Computed values

compound & space group & system & functional & result & experimental value \\
\hline
InAsS & P2$_{1}$/m, No. 11 & - & r2SCAN+rVV10 & net magnetization 0.00 μB per atom & - \\
YTl$_{2}$ (010) surface & Cmmm, No. 65 & - & the study of adsorption in BEEF-vdW (on RPBE's structures) & BEEF-vdW ensemble uncertainty in the O adsorption energy 0.54 eV & - \\
CsPtGe & Cmce, No. 64 & - & r2SCAN & net magnetization 0.00 μB per atom & - \\
NdCo2Ge2 & I4/mmm & - & r2SCAN & ΔE$_{f}$ -0.55 eV atom⁻¹ & - \\
V4GaC2 & Cmcm & - & r2SCAN & bulk modulus 217 GPa & - \\
tetragonal As$_{2}$O$_{5}$ & - & - & HSE06 & calculated smallest valence-to-conduction band separation at the same k-point 3.66 eV; calculated electronic band gap E$_{g}$ with SOC included 3.66 eV & - \\
double perovskite LiLa$_{2}$RuO$_{6}$ & - & - & r2SCAN & density 6.51 g/cm^3; energy relative to the most stable decomposition products -50 meV per atom; cohesive energy of the solid 5.99 eV atom⁻¹ & - \\
B2 RuSi & - & compare: structure & BEEF-vdW & BEEF-vdW formation energy -0.622 eV atom⁻¹; BEEF-vdW ensemble spread in E$_{form}$ 0.237 eV atom⁻¹; uncertainty in the energy above the trial's reported lower-energy polymorph 62 meV per atom; percentage of ensemble members favoring it over the trial's reported lower-energy structure 52 % & RuSi (phase not stated): formation enthalpy -84.098 kJ/mol \\
Li$_{2}$BeGeO$_{4}$ & I$\bar{4}$, No. 82 & - & r2SCAN & shear modulus 65 GPa; Young's modulus 162 GPa & - \\
Sr2Mg17 & R-3m & - & r2SCAN+rVV10 & calculated E$_{g}$ 0.00 eV & - \\
Hf$_{3}$HgN (010) surface & Cmcm, No. 63 & - & r2SCAN & surface formation energy 1.92 J m-2 & - \\
Fe$_{3}$Co (112) surface & P4/mmm, No. 123 & - & RPBE & E$_{vac}$ − E$_{F}$ 4.07 eV & - \\
TiTaN & P3m1 & (01-11) surface & r2SCAN & adsorption energy E$_{ads}$ of O at the r2SCAN level -3.524 eV & - \\
Li$_{2}$BaSnS$_{4}$ & I$\bar{4}$2m, No. 121 & - & r2SCAN & shear modulus 21 GPa; Young's modulus 53 GPa & - \\
Sr$_{16}$Co$_{7}$Nb$_{8}$SbO$_{48}$ & C2/m, No. 12 & - & r2SCAN+U & average volume per atom 12.5 Å3/atom & - \\
LaCuSn & P6$_{3}$/mmc, No. 194 & - & LDA & bulk modulus 80 GPa & - \\
CaAl$_{2}$O$_{4}$ & P2$_{1}$/m, No. 11 & - & r2SCAN & single-particle level of the hole polaron measured from the VBM 2.30 eV; hole self-trapping energy 0.689 eV & - \\
B-Ho$_{2}$O$_{3}$ & - & - & r2SCAN & density 9.33 g/cm^3; energy relative to the most stable decomposition products 32 meV per atom & Ho2O3 (cubic, Ia-3): density 8.36 g/cm³ \\
CrPd$_{16}$Si$_{15}$ & Cm, No. 8 & - & r2SCAN & largest atom-resolved magnetic moment 3.71 μB; μ$_{0M}$ 0.00 T; abs(P(E$_{F}$)) 0.00 %; energy of the lowest non-ferromagnetic order relative to the ferromagnetic state -5 meV per magnetic atom & - \\
W$_{3}$Re (111) surface & Pm$\bar{3}$n, No. 223 & - & r2SCAN & surface formation energy 3.74 J m-2 & - \\
InGaO$_{2}$ (0001) surface & R$\bar{3}$m, No. 166 & - & r2SCAN+rVV10 & surface formation energy 0.77 J m-2 & - \\
Ca$_{2}$NBr (10$\bar{1}$4) surface & R$\bar{3}$m, No. 166 & - & r2SCAN & surface formation energy 0.50 J m-2 & - \\
FeTa$_{2}$S$_{6}$ & P$\bar{3}$1m, No. 162 & - & r2SCAN & shear modulus 19 GPa; Young's modulus 47 GPa & - \\
Rb$_{2}$HgSe$_{2}$ (101) surface & Pbam, No. 55 & - & r2SCAN+rVV10 & surface formation energy 0.32 J m-2 & - \\